crystal	symmetry	system	functional	remark	result
TiPt$_{7}$Si$_{8}$	Pm	-	SCAN	doubtful: it includes the strain energy of another functional's geometry	formation energy -0.79 eV/atom
BaCaTi2O6	Pmm2	+3% uniaxial strain along [010]	HSE03	-	computed band gap 3.04 eV
ordered AlAs$_{0.5}$Sb$_{0.5}$	R3m	biaxially strained by -1.5% in the (0001) plane	HSE06@PBE	-	computed smallest direct gap 1.041 eV
TlMnLaMoO6	F-43m	on the lattice of TlMgLaMoO6	GGA-PBE	-	magnetic moment 0.36 μB/atom
CsCl	P6$_{3}$/mmc	-	GGA-PBEsol	-	energy relative to the rocksalt structure 44.09 meV/atom
ordered Sn$_{0.5}$Ge$_{0.5}$	I-4m2	[110] axis strained uniaxially by +3.6%	GGA-PBEsol	doubtful	energy relative to the unstrained cell 9.307 meV/atom
ordered MgSe$_{0.75}$S$_{0.25}$	Pm-3m	-	GGA-PBEsol	-	computed smallest direct gap 1.967 eV
ordered InSe$_{0.5}$S$_{0.5}$	P2/m	-	PBE+D3(BJ)	-	density 5.762 g/cm³; mean distance to the nearest neighbour 2.585 Å